DFT results

| Compound | Space group | System | Method | Remark | Formation energy [eV] |
|---|---|---|---|---|---|
| PbSn3Se4 | Cmmm | neutral Pb-on-Sn antisite (Pb_Sn) (site 1 of 2), 32-atom cell, chemical potentials of the pure elements | r2SCAN | - | -0.52 |
| TiMnFe4 | F-43m | neutral vacancy on the Mn sublattice (V_Mn), 24-atom cell, chemical potentials of the pure elements | r2SCAN | doubtful | 3.87 |
| Mn2CoIn | F-43m | neutral vacancy on the Mn sublattice (V_Mn) (next to 4 Co and 4 Mn), 32-atom cell, chemical potentials of the pure elements | PBEsol | doubtful | 1.93 |
| Ga7N2P3As2 | P1 | neutral vacancy on the Ga sublattice (V_Ga) (site 6 of 7), 28-atom cell, chemical potentials of the pure elements | PBEsol | - | 3.74 |
| Ga5AlNP5 | Pm | neutral P-on-Ga antisite (site 4 of 5), 24-atom cell, from the pure elements | PBEsol+D3(BJ) | doubtful: it includes the strain energy of another functional's geometry | 2.34 |
| ordered ZrSe1.5Te0.5 | - | neutral Se-on-Te antisite (Se_Te) in a sheet, 36-atom cell, chemical potentials of the pure elements | r2SCAN | - | -0.78 |
| MnHfF6 | Fm-3m | neutral Hf interstitial, 32-atom cell, from the pure elements | r2SCAN+rVV10 | - | 7.06 |
| MoIr7 | Fm-3m | neutral vacancy on the Ir sublattice (V_Ir) (next to 10 Ir and 2 Mo), Ir-rich limit, 32-atom supercell | MACE-MPA-0 (machine-learned potential) | - | 2.34 |
| Ti3GaC | Cmmm | neutral interstitial Ga (Ga_i), 30-atom cell, chemical potentials of the pure elements | LDA | doubtful: it includes the strain energy of another functional's geometry | 0.43 |
| CrRh6Ga | P4/mmm | neutral vacancy on the Ga sublattice (V_Ga), 32-atom cell, chemical potentials of the pure elements | r2SCAN | - | 3.30 |
| Cs2GeI4 | I4/mmm | neutral vacancy on the I sublattice (V_I) (next to 1 Ge), 35-atom cell, chemical potentials of the pure elements | r2SCAN+rVV10 | doubtful: it includes the strain energy of another functional's geometry | 2.60 |
| ordered W0.5Mo1.5N | P-4m2 | neutral vacancy on the Mo sublattice (V_Mo) (site 2 of 3), 24-atom cell, chemical potentials of the pure elements | r2SCAN | - | 1.26 |